Simulation summary

At the PBEsol with a finer k-mesh on r2SCAN+rVV10 geometries level, a parallel-plate capacitor of wurtzite-type Al0.67Sc0.33N(0001) with both Mo(110) plates grounded (6 cation planes thick, ordered alloy with zigzag chains of the rarer cation, bcc Mo strained to fit the film, abrupt single-domain model) (remark: the same calculation in HSE06 missed its lab check; the film is so thin that its interfaces distort its middle) shows a φ_Bn at the interface where P points from the electrode into the film of 0.69 eV, an n-type Schottky barrier with polarisation pointing towards the interface of 1.15 eV, a hole SBH at the interface on the tail side of the polarization vector of 2.10 eV and a hole Schottky barrier height with polarization pointing toward the interface of 1.64 eV.

At the PBEsol on r2SCAN+rVV10 geometries level, a ferroelectric Pca2_1 HfO2(001) film sandwiched between Nb-terminated NbN(111) electrodes under short-circuit conditions (8 cation planes thick, rock-salt NbN strained to fit the film, abrupt single-domain model, polarization counted from cubic fluorite) (remark: the same calculation in HSE06 missed its lab check) shows a φ_Bn at the interface where P points from the electrode into the film of 1.18 eV, an n-type Schottky barrier with polarisation pointing towards the interface of 1.78 eV, a hole SBH at the interface on the tail side of the polarization vector of 3.25 eV and a hole Schottky barrier height with polarization pointing toward the interface of 2.65 eV.

According to RPBE on r2SCAN+rVV10 geometries, a (001)-oriented SrRuO3/P4mm-PbTiO3/SrRuO3 heterostructure with SrO-terminated electrodes under short-circuit boundary conditions (17 cation planes thick, ending in TiO2, at -3% biaxial strain, cubic perovskite SrRuO3 strained to fit the film, abrupt single-domain model) (remark: the same calculation in HSE06 missed its lab check; sensitive to spin; carriers spilled into the film in r2SCAN+rVV10, so barriers and fields reflect a pinned band edge, not the interface) has a φ_Bn at the interface where P points from the electrode into the film of 1.91 eV, an n-type Schottky barrier with polarisation pointing towards the interface of -0.54 eV, a hole SBH at the interface on the tail side of the polarization vector of -0.15 eV and a hole Schottky barrier height with polarization pointing toward the interface of 2.30 eV.

According to PBEsol with a finer k-mesh on r2SCAN+rVV10 geometries, a tetragonal P4mm KNbO3(001) slab between two TiC(001) contacts held at the same potential (16 cation planes thick, ending in NbO2 below and KO above, rock-salt TiC strained to fit the film, abrupt single-domain model, polarized toward the top interface) (remark: the same calculation in HSE06 missed its lab check; the electrode is strained by up to 8.1%; sensitive to the k-mesh; carriers spilled into the film in r2SCAN+rVV10, so barriers and fields reflect a pinned band edge, not the interface) has a φ_Bn at the interface where P points from the electrode into the film of 0.06 eV, an n-type Schottky barrier with polarisation pointing towards the interface of -0.40 eV, a hole SBH at the interface on the tail side of the polarization vector of 1.49 eV and a hole Schottky barrier height with polarization pointing toward the interface of 1.95 eV.